Calculated properties

MnSe [#166], biaxial ε∥ = +1%, (112̄0) plane | DFT (PBEsol) | lattice constant c: 9.232 Å | crystallographic density Dx: 5.918 g/cm3 | average nearest-neighbour interatomic distance: 2.651 Å | shortest Mn–neighbor distance in the first coordination shell: 2.651 Å | largest Mn–ligand distance in the first coordination shell: 2.674 Å | lattice strain perpendicular to the (112̄0) planes: -0.758 % [experiment: unstrained MnSe (Fm-3m): density 5.55 g/cm³ (288 K)]
SnO, isolated sheet | DFT (PBEsol) | ionization energy: 5.46 eV
B₃PAsSb [#156] | DFT-LDA | crystallographic density Dx: 5.105 g/cm3 | average nearest-neighbour interatomic distance: 2.024 Å | a-axis length: 3.414 Å | lattice constant c: 8.381 Å | mean B-site bond distance (CN = 4): 2.094 Å
ScMn₅Sn₂C₂ [#139], biaxial ε∥ = -0.75%, (110) plane | DFT (PBE) | lattice strain perpendicular to the (110) planes: 0.980 %